Calculated properties

compound, symmetry, case, functional, result
Fe2Al3, P-3m1, -, PBEsol+DMFT, largest lasting moment of a d shell in the paramagnet 0.962 μB; largest instantaneous moment of a d shell 1.913 μB; mass enhancement of the quasiparticles 2.219
PdAlO2, R-3m, -, PBEsol+DMFT, largest lasting moment of a d shell in the paramagnet 0.075 μB; largest instantaneous moment of a d shell 0.879 μB; mass enhancement of the quasiparticles 1.242
ordered MnS0.25Te0.75, R3m, in the unit cell of Zn4STe3, PBEsol+DMFT, largest lasting moment of a d shell in the paramagnet 4.778 μB; largest instantaneous moment of a d shell 4.801 μB
HfV3Al2C2, P3m1, -, PBEsol+DMFT, largest lasting moment of a d shell in the paramagnet 0.165 μB; largest instantaneous moment of a d shell 1.807 μB; mass enhancement of the quasiparticles 1.177
ordered HfTa1.5Nb0.5N3, P-6m2, -, PBEsol+DMFT, largest lasting moment of a d shell in the paramagnet 0.052 μB; largest instantaneous moment of a d shell 1.574 μB; mass enhancement of the quasiparticles 1.005
CrB-type NiB, -, -, PBEsol+DMFT, largest lasting moment of a d shell in the paramagnet 0.015 μB; largest instantaneous moment of a d shell 1.054 μB; mass enhancement of the quasiparticles 1.167
palladium nickel indium antimonide PdNi2InSb, P3m1, at 10 GPa, PBEsol+DMFT, largest lasting moment of a d shell in the paramagnet 0.071 μB; largest instantaneous moment of a d shell 0.967 μB; mass enhancement of the quasiparticles 1.215
Mo1 O6 Rb1 Te1, P312, uniaxial strain ∥ [0001]: +1%, PBEsol+DMFT, largest lasting moment of a d shell in the paramagnet 0.377 μB; largest instantaneous moment of a d shell 1.594 μB; mass enhancement of the quasiparticles 1.601
AlB2-type VB2, P6/mmm, applied [0001]–[1-100] shear of +3%, PBEsol+DMFT, largest lasting moment of a d shell in the paramagnet 0.114 μB; largest instantaneous moment of a d shell 1.761 μB; mass enhancement of the quasiparticles 1.190
vanadium thallium fluoride VTl2F4, I4/mmm, -, PBEsol+DMFT, largest lasting moment of a d shell in the paramagnet 2.953 μB; largest instantaneous moment of a d shell 3.000 μB
ordered Ge0.5Si0.5NbSb, P-4m2, -, PBEsol+DMFT, largest lasting moment of a d shell in the paramagnet 0.043 μB; largest instantaneous moment of a d shell 1.717 μB; mass enhancement of the quasiparticles 1.070
intermetallic Sc3Co2Ni, P4/mmm, -, PBEsol+DMFT, largest lasting moment of a d shell in the paramagnet 0.329 μB; largest instantaneous moment of a d shell 1.444 μB; mass enhancement of the quasiparticles 1.494
hafnium titanium silicide Hf2TiSi6, C222, -, PBEsol+DMFT, largest lasting moment of a d shell in the paramagnet 0.100 μB; largest instantaneous moment of a d shell 1.621 μB; mass enhancement of the quasiparticles 1.039
intermetallic MgMnSn, P4/nmm, -, PBEsol+DMFT, largest lasting moment of a d shell in the paramagnet 3.467 μB; largest instantaneous moment of a d shell 3.615 μB
Ag1 H6 Li1 Na1 Rh1, P3m1, -, PBEsol+DMFT, largest lasting moment of a d shell in the paramagnet 0.000 μB; largest instantaneous moment of a d shell 1.054 μB
manganese mercury telluride Mn3HgTe4, P1, uniaxial strain ∥ [010]: -1.5%, PBEsol+DMFT, largest lasting moment of a d shell in the paramagnet 4.806 μB; largest instantaneous moment of a d shell 4.827 μB